Computed values

Within PBEsol on HSE06 geometries, Zn on Mg's site in MgO [Fm-3m] (charge +1, spin 1/2, about D2h symmetry, nucleus: Mg with 6 O at 2.07 to 2.13 Å, 2.13 Å from the atom with the most spin, mean of 4 alike) (remark: not a gapped ground state in this method; the isotropic part lacks core polarization) is found to have an isotropic part of the ²⁵Mg hyperfine tensor of 0.83 MHz and a b(²⁵Mg) = (A∥ − a)/2 of 0.06 MHz.
A complex of a Hf substitutional on Al and a Mg substitutional on Al in theta-Al<sub>2</sub>O<sub>3</sub> [C2/m] (charge +1, spin 1/2, on the Al site with 6 O at a mean 1.93 Å and the Al site with 6 O at a mean 1.93 Å, about C1 symmetry, nucleus: Mg with 6 O at 1.97 to 2.09 Å, part of the defect, 2.08 Å from the atom with the most spin) was studied in PBEsol on HSE06 geometries (remark: HSE06, which gave the structure, may spread the hole too far; the isotropic part lacks core polarization), where its isotropic part of the ²⁵Mg hyperfine tensor equals 1.48 MHz and its b(²⁵Mg) = (A∥ − a)/2 equals -0.13 MHz.
Within HSE06, a complex of a Mg substitutional on Al and a Zn substitutional on Al in AlN (charge +1, spin 3/2, about C1 symmetry, nucleus: Mg with 4 N at 1.98 to 2.25 Å, part of the defect, 2.25 Å from the atom with the most spin) (remark: the ground state is unsure; the isotropic part lacks core polarization) is found to have an isotropic part of the ²⁵Mg hyperfine tensor of 4.53 MHz and a b(²⁵Mg) = (A∥ − a)/2 of -0.58 MHz.